formula & symmetry & system & theory & result \\
\hline
hexagonal NbRuPd & No. 194 & - & HISS+SOC & DOS within ~0.2 eV of E$_F$ 0.400 states/eV per atom \\
orthorhombic Ti$_2$Ru$_2$C$_3$N & No. 65 & at the lattice parameters of Ti$_2$Nb$_2$C$_3$N & BEEF-vdW & DOS within ~0.2 eV of E$_F$ 0.686 states/eV per atom \\
tetragonal RuPt & No. 123 & at the lattice parameters of FePt & r2SCAN+rVV10 & DOS within ~0.2 eV of E$_F$ 1.244 states/eV per atom; average electron speed at the Fermi level 5.255 10⁵ m/s \\
orthorhombic WPt$_2$ & No. 71 & - & PBEsol & DOS within ~0.2 eV of E$_F$ 0.555 states/eV per atom; average electron speed at the Fermi level 5.623 10⁵ m/s \\
tetragonal Nb$_4$Mo & No. 87 & under biaxial strain of +0.5% in the (001) plane & HSEsol & DOS within ~0.2 eV of E$_F$ 0.906 states/eV per atom \\
monoclinic FrAgF$_5$ & No. 12 & under biaxial strain of +1% in the (010) plane & HISS & DOS within ~0.2 eV of E$_F$ 0.057 states/eV per atom \\
tetragonal Nb$_3$TiMo$_4$ & No. 123 & - & rMS-RPBEl & DOS within ~0.2 eV of E$_F$ 0.925 states/eV per atom \\
monoclinic ordered Hf$_{0.5}$Ti$_{0.5}$SeTe & No. 10 & +2% strain along the [010] axis, no transverse cell relaxation & LDA (VWN) & DOS within ~0.2 eV of E$_F$ 0.328 states/eV per atom \\
Nb4Mo3Ir & Pmmm & - & r2SCAN & DOS within ~0.2 eV of E$_F$ 0.575 states/eV per atom \\
RuAl5 & P4/mmm & - & PBEsol & DOS within ~0.2 eV of E$_F$ 0.311 states/eV per atom; directionally averaged bare plasma frequency 6.385 eV; ħω_p,ab 6.864 eV; Drude ħω_p (c-axis component) 5.300 eV; direction-averaged ρλ 11.52 10⁻¹⁶ Ω m²; basal-plane resistivity scaling figure of merit (ρ$_{0λ}$) 10.52 10⁻¹⁶ Ω m² \\
TaTiSi4 & Amm2 & - & HSE06 & DOS within ~0.2 eV of E$_F$ 0.346 states/eV per atom \\
orthorhombic LaSi$_3$ & No. 59 & - & r2SCAN & DOS within ~0.2 eV of E$_F$ 0.422 states/eV per atom \\
Pd2CuSn4 & R-3m & +3.6% shear strain between [0001] and [1-100] & HSEsol & DOS within ~0.2 eV of E$_F$ 0.283 states/eV per atom; energy difference ΔE with respect to the unstrained lattice 4.056 meV atom⁻¹; shear stress σ$_s$ 1.696 GPa \\
anti-CdI2-type Ti2O & P-3m1 & - & LDA & DOS within ~0.2 eV of E$_F$ 0.364 states/eV per atom; average electron speed at the Fermi level 3.601 10⁵ m/s \\
orthorhombic TaMoPtNi & No. 47 & - & WC & DOS within ~0.2 eV of E$_F$ 0.772 states/eV per atom; average electron speed at the Fermi level 3.761 10⁵ m/s \\
orthorhombic RuNiGaAl & No. 47 & - & optB86b-vdW & DOS within ~0.2 eV of E$_F$ 0.323 states/eV per atom; average electron speed at the Fermi level 5.094 10⁵ m/s; directionally averaged bare plasma frequency 4.770 eV; direction-averaged ρλ 15.02 10⁻¹⁶ Ω m² \\